Calculations on a neutral interstitial N atom (N_i) in Ti-Ta-Al compound TiTaAl4 (I-4m2) (cell size N_atoms = 24) with DFT (PBEsol) yield a density of states within about 0.4 eV of the Fermi level of 0.517 states/eV per atom. Calculations on a neutral Zr-site vacancy (V_Zr) in Zr2PtGe2 (zirconium platinum germanide) (P4/mbm) (cell size N_atoms = 30) with r2SCAN meta-GGA (remark: doubtful: the average over energy may be far from the value at the Fermi level itself, and can even change the other way) yield a density of states within about 0.4 eV of the Fermi level of 0.430 states/eV per atom. With HSEsol+SOC, we obtain for Ca2LaAlN (calcium lanthanum aluminum nitride) (P4/mmm) a density of states within about 0.4 eV of the Fermi level of 0.628 states/eV per atom. Calculations on Ti-site Hf (Hf_Ti) (6-fold site) in Ti5PdSb2 (titanium palladium antimonide) (C2/c) (on 1 of 20 sublattice sites) with r2SCAN meta-GGA yield a density of states within about 0.4 eV of the Fermi level of 1.111 states/eV per atom. With vdW-DF, we obtain for Ba4LaSn3O12 (barium lanthanum tin oxide) (Im-3m) a density of states within about 0.4 eV of the Fermi level of 0.613 states/eV per atom. Calculations on a neutral Au-on-Ag antisite (next to 9 Ag and 3 Au) in Au2Ag2In (R3m) (35-atom cell) with DFT (PBEsol) yield a density of states within about 0.4 eV of the Fermi level of 0.319 states/eV per atom. With r2SCAN meta-GGA, we obtain for a neutral Co-on-Zr antisite in Sc2ZrCo3 (P-3m1) (36-atom cell) a density of states within about 0.4 eV of the Fermi level of 0.415 states/eV per atom, a spin polarisation near the Fermi level of 29.74 %, a net spin moment of the cell of 12.75 μB and a largest spin moment on one atom of 2.204 μB. With HSE06 hybrid DFT, we obtain for a neutral Ge-site vacancy (V_Ge) (site 8 of 10) in Ge10SiC (Cm) (cell size N_atoms = 36) a density of states within about 0.4 eV of the Fermi level of 0.129 states/eV per atom. With DFT (PBEsol), we obtain for a neutral Sn-site vacancy (V_Sn) (5-fold site) in Sr-Cu-Ga-Sn compound Sr2Cu4GaSn3 (P-4m2) (cell size N_atoms = 30) a density of states within about 0.4 eV of the Fermi level of 0.458 states/eV per atom. With r2SCAN+SOC, we obtain for Si substituting for P in BaScP2O8 (P-3m1) (1 in 6) a density of states within about 0.4 eV of the Fermi level of 0.704 states/eV per atom. With r2SCAN+SOC, we obtain for La substituting for Sc (14-fold site) in Sc3Se (Pnma) (1 in 24) a density of states within about 0.4 eV of the Fermi level of 0.960 states/eV per atom. Calculations on the Zr-Ni-Zn compound ZrNi3Zn2 (P-3m1) with DFT (PBEsol) yield a density of states within about 0.4 eV of the Fermi level of 0.639 states/eV per atom. With optPBE-vdW, we obtain for NbNiTe5 (niobium nickel telluride) (P2_1/m) a density of states within about 0.4 eV of the Fermi level of 0.362 states/eV per atom. With r2SCAN+SOC, we obtain for a neutral Ru-site vacancy (V_Ru) (next to 2 Pt and 10 Ru) in Ru-Pt compound Ru5Pt (P-62m) (cell size N_atoms = 36) a density of states within about 0.4 eV of the Fermi level of 0.920 states/eV per atom. With r2SCAN+SOC, we obtain for the Mg-La-Ag compound Mg2LaAg (F-43m) a density of states within about 0.4 eV of the Fermi level of 0.572 states/eV per atom. Calculations on a neutral Nb-site vacancy (V_Nb) in Ti-Nb-Sn compound Ti2NbSn (Fm-3m) (cell size N_atoms = 32) with r2SCAN-L yield a density of states within about 0.4 eV of the Fermi level of 0.796 states/eV per atom.